We ran PBE on B2 Co1 Mn1 (space group #119) and found that its N(E) within ~0.2 eV of EF is 0.605 states/eV per atom, its spin polarization P close to the Fermi level is 31.36 % and its maximum local spin moment is 1.573 μB. When C1 Hf1 N4 Ti4 (space group #160) (biaxial ε∥ = -1.5%, (0001) plane) is calculated with PBEsol, the N(E) within ~0.2 eV of EF is 0.348 states/eV per atom, the E_strained − E_unstrained is 7.688 meV/atom and the average in-plane stress (tensile positive) is -8.428 GPa. We ran r2SCAN on O6 Re1 Sc1 Sr2 (space group #225) (biaxial ε∥ = +0.75%, (001) plane) and found that its N(E) within ~0.2 eV of EF is 0.285 states/eV per atom. When a two-dimensional structure of Mo1 Nb1 S4 (+2% in-plane uniaxial strain perpendicular to the shortest lattice vector) is calculated with LDA, the N(E) within ~0.2 eV of EF is 0.482 states/eV per atom. When MoSiC2 (space group P63mc) (+1% uniaxial strain along [0001]) is calculated with PBEsol, the N(E) within ~0.2 eV of EF is 0.446 states/eV per atom, the E_strained − E_unstrained is 1.230 meV/atom and the σ (uniaxial, tension positive) is 3.783 GPa. When Mo1 Se4 Sn1 (space group #10) is calculated with LDA, the N(E) within ~0.2 eV of EF is 0.525 states/eV per atom, the Hill shear modulus is 28.25 GPa and the Young's modulus (Voigt–Reuss–Hill average) is 71.32 GPa. When B2 RuAl is calculated with rev-vdW-DF2, the N(E) within ~0.2 eV of EF is 0.801 states/eV per atom and the mean Fermi speed is 5.532 10⁵ m/s. We ran PBE on WMo (space group Cmmm) (-1.6% uniaxial strain along [001]) and found that its N(E) within ~0.2 eV of EF is 0.541 states/eV per atom, its mean Fermi speed is 7.597 10⁵ m/s, its E_strained − E_unstrained is 4.319 meV/atom and its σ (uniaxial, tension positive) is -5.545 GPa.